First-principles data

HfInPdRh (space group F-43m) was studied in r²SCAN, where its density of states at the Fermi level equals 0.57 per eV per atom. Within r²SCAN, BaF12Rb2Zn3 (space group R-3m) is found to have a density of states at the Fermi level of 0.21 per eV per atom. Within r²SCAN, CaGaPd (space group Pbcm) is found to have a density of states at the Fermi level of 0.35 per eV per atom. GaRh4Y4 (space group C2/m) was studied in r²SCAN, where its density of states at the Fermi level equals 0.52 per eV per atom. Ni6ScSi4 (space group P-6m2) was studied in r²SCAN, where its density of states at the Fermi level equals 0.47 per eV per atom. IrLaSi (space group P2_13) was studied in r²SCAN, where its density of states at the Fermi level equals 0.31 per eV per atom. Within r²SCAN, Ni4Pt5 (space group P1) is found to have a density of states at the Fermi level of 0.76 per eV per atom. Al4FeSc (space group Pmma) was studied in r²SCAN, where its density of states at the Fermi level equals 0.37 per eV per atom.